Simulation summary

## tetragonal (P42/nmc) Hf0.5Zr0.5O2 with Y on 12.5% of the cation sites and Nb on 12.5% of the cation sites, stress-free, one quasi-random Hf12Zr12Y4Nb4O64 cell
HSE06 on r²SCAN+rVV10 geometries results
remark: not checked against measurements
calculated VBM–CBM gap (counting any defect levels): 4.8 eV

## Hf₀.₅Zr₀.₅O₂ (polar orthorhombic, No. 29) doped with Ca and Nb on 6.25% and 12.5% of the cation sites respectively, stress-free, one quasi-random Hf13Zr13Nb4Ca2O64 cell, uniform polarization reversal with oxygen crossing the cation planes, through Pbcm
HSE06 on r²SCAN+rVV10 geometries results
calculated VBM–CBM gap (at the transition state): 4.2 eV

## polar orthorhombic (Pca21) HfO₂ with Sm on 6.25% of the cation sites and compensating vacancies on 1.56% of the O sites, stress-free, one quasi-random Hf30Sm2O63 cell
DFT-HSE06 results
remark: not checked against measurements; 4f levels left out
calculated VBM–CBM gap (counting any defect levels): 5.0 eV

## Ruddlesden-Popper Ba2TiO4, (001) film at +2% biaxial strain, space group Cmcm
DD-PBE0 on r²SCAN+rVV10 geometries results
remark: not checked against measurements
calculated VBM–CBM gap: 4.2 eV